r2SCAN predicts that NbN (niobium nitride) [Fm$\bar{3}$m] (stretched along [111] with all other stress components relaxed to a constant 2 GPa hydrostatic tension, stress and strain in excess of their hydrostatic values) (remark: in r2SCAN the structure is unstable, or nearly so, even before it's strained) has a length of the most stretched Nb–N bond at 27.5% tensile strain of 2.332 Å, a length of the most stretched Nb–N bond at 30% tensile strain of 2.350 Å, a length of the most stretched Nb–N bond at 32.5% tensile strain of 2.369 Å, a length of the most stretched Nb–N bond at 35% tensile strain of 2.390 Å, a length of the most stretched Nb–N bond at 37.5% tensile strain of 2.412 Å and a length of the most stretched Nb–N bond at 40% tensile strain of 2.434 Å.